{"formula": "GeNi₂SbZr₂", "sg": "Fdd2", "case": "point defect Ta_Zr, substitution level 1/8", "xc": "r²SCAN", "D(E) averaged from about 0.4 eV below to about 0.4 eV above E_F [states/eV per atom]": 0.446}
{"formula": "F₂I₂O₆Sn", "case": "ultrathin sheet", "xc": "HSE", "electron affinity (EA) [eV]": 3.25}
{"formula": "CoHf₆Pd₂", "sg": "Amm2", "xc": "r²SCAN", "D(E) averaged from about 0.2 eV below to about 0.2 eV above E_F [states/eV per atom]": 0.980}
{"formula": "Ge₄IrLa₂Ni₃", "sg": "P4mm", "case": "point defect V_Ni⁰ (4-fold site), 30-atom supercell", "xc": "HSE", "D(E) averaged from about 0.4 eV below to about 0.4 eV above E_F [states/eV per atom]": 0.445}
{"formula": "Rh3Pt", "sg": "Pm-3m", "case": "Au substituting for Rh, 1 in 24", "xc": "r²SCAN", "ΔE_sub [eV]": 0.62}
{"formula": "CoMnO₄", "sg": "C2/m", "case": "ultrathin sheet, 1-layer slab", "xc": "r2SCAN+D3(BJ)", "valence band maximum below the vacuum level [eV]": 8.16}
{"formula": "CoNi₃Si₄Yb₂", "sg": "C222", "xc": "r²SCAN", "remark": "4f moments left out", "net magnetic moment μ [μB per atom]": 0.12}
{"formula": "trivanadium heptaoxide", "sg": "Pmmn", "xc": "rVV10", "remark": "doubtful: the moment doesn't fit the electron count, so bands are partly filled on this k-mesh", "computed largest eigenvalue gap in the neighborhood of the Fermi level [eV]": 1.503, "computed E_LUMO − E_HOMO [eV]": 0.000}
{"formula": "ordered MoS₀.₅Te₁.₅", "sg": "C2/m", "case": "ultrathin sheet, 2 layers thick", "xc": "r²SCAN", "computed minimum direct band gap [eV]": 1.155}
{"formula": "BaS₂Se₂Sr₅Te₂", "sg": "Pm", "xc": "r²SCAN", "mean nearest-neighbour (NN) distance of barium for a coordination number of 6 [Å]": 3.257, "mean nearest-neighbour (NN) distance of strontium for a coordination number of 6 [Å]": 3.202}
{"formula": "Au₂Bi₃(0001) surface", "sg": "P6₃/mmc", "case": "20.0 Å slab", "xc": "r2SCAN+SOC", "electron work function [eV]": 4.14}
{"formula": "CoMgZn₁₂(1 1 0) surface", "sg": "C2/m", "case": "11.7 Å slab", "xc": "r²SCAN", "mean nearest-neighbor separation [Å]": 2.570, "height difference between the highest and lowest nuclei in the film [Å]": 10.58, "minimum interatomic distance [Å]": 2.522}